First-principles data

YAl2InN4 (Pmmm) by PBEsol (remark: doubtful: the cell and its end members may not have kept one structure) -> energy of mixing from Y3InN4 and Al3InN4 in the Pmmm structure 250.4 meV/atom